crystal  space group  method  m$_{e}$* [mₑ]
Rb2AuAgSe2  C2/m  optB88-vdW  0.62
BeInAlSe2S2  C2  HSE  0.24
Sr$_{2}$CaMgO$_{4}$  No. 119  r²SCAN+D3(BJ)  0.44
Bi$_{3}$InS$_{6}$  No. 160  r²SCAN+D4  0.24
Sr2Ga2Si2PN5  P1  r²SCAN+SOC  0.41
AsSeBr  No. 11  rev-vdW-DF2  0.23
SrMgAsCl  No. 160  GGA-PBEsol  0.21
Zn$_{2}$Cd$_{4}$Te$_{5}$Se  No. 8  GGA-PBEsol  0.06